{"formula": "Y8CuSe4S3", "sg": "R-3m", "xc": "r2SCAN", "interband contribution to ε_2 at 3 eV": 3.4, "interband contribution to ε_2 at 5 eV": 5.4}
{"formula": "SrPt2SnSb (strontium platinum tin antimonide)", "sg": "P4/nmm", "xc": "r2SCAN", "interband contribution to ε_2 at 0.5 eV": 45, "interband contribution to ε_2 at 0.75 eV": 30, "interband contribution to ε_2 at 1 eV": 24, "interband contribution to ε_2 at 1.25 eV": 18, "interband contribution to ε_2 at 1.5 eV": 15, "interband contribution to ε_2 at 2 eV": 11}